Calculated properties

According to PET-OMAD-S (machine-learned potential), Ba2Ag2CS (P-6m2, #187) has a second-order elastic constant C44 of 22.56 GPa.